trigonal Cl6MgRbRh [P312, #149] by DFT-HSE06 -> computed least direct gap 3.66 eV, computed band gap with spin-orbit coupling 3.59 eV
cubic AsIn4P3 [P-43m, #215] by GW (G0W0 from r2SCAN) -> computed least direct gap 1.14 eV, quasiparticle weight at valence top 0.76, quasiparticle weight at conduction bottom 0.78, computed band gap with spin-orbit coupling 1.09 eV, computed least direct gap with spin-orbit coupling 1.09 eV